With r2SCAN meta-GGA, we obtain for a Ge dangling bond (backed by three Ge) with added NH2 near the interface of GeO2 on Ge(001) (0.8 Å into the Ge from interface 1) (remark: one site in one model; the site was built around H, so may be tight; a lower structure may be missing; not checked against measurements) a ΔE_rxn for passivation against N2 and H2 molecules at a mid-gap EF of Ge (negative exothermic) of -0.94 eV and a ΔE_rxn for passivation (NH3 in, 1/2 H2 out, EF at Ge midgap, neg. = exothermic) of 0.05 eV.

With PBEsol on HSE06 geometries, we obtain for an aluminum–gallium defect pair (Al(Ge)–Ga(Ge)) in rutile GeO2 (charge 0, spin 1, about Cs symmetry, nucleus: Ga with 6 O at 1.87 to 2.06 Å, part of the defect, 2.06 Å from the atom with the most spin) (remark: not a gapped ground state in this method; the isotropic part lacks core polarization) an isotropic hf interaction constant a of ⁶⁹Ga of -31.3 MHz and an axial hyperfine coupling constant b of ⁶⁹Ga (with A∥ = a + 2b) of -0.46 MHz.

Calculations on Hf(NMe2)4 adsorbed on diamond(111), with one H on each top C atom (coverage 1.14 per nm², intact) with rev-vdW-DF2//r2SCAN+rVV10 (remark: not checked against measurements) yield an adsorption energy, negative when adsorption is favourable of -0.65 eV.

With rev-vdW-DF2, we obtain for HCl adsorbed on Si-terminated IrSi(011) (axes b < a < c) precovered with 8.9 Cl per nm² (1.57 nm² cell) an adsorbate Cl–H bond length of 1.30 Å.